1. silica, (0001)-oriented film, roughly 7 Å in thickness, outermost O sites occupied by Se: PBE+D3(BJ) theoretical minimum vertical band gap 2.403 eV
2. body-centered cubic molybdenum (110) surface, film 20.1 angstroms in thickness: GGA-PBE average nearest-neighbor distance 2.698 Å, slab thickness between the outermost nuclei 17.71 Å, minimum distance between any two atoms 2.653 Å
3. ordered InP0.25Sb0.5As0.25 [#6]: GGA-PBE E_f -0.2 eV atom⁻¹
4. Ag2In5 [C2/m], (001) surface, 14.2 Å film: GGA-PBEsol N(E) within ~0.2 eV of EF 0.441 states/eV per atom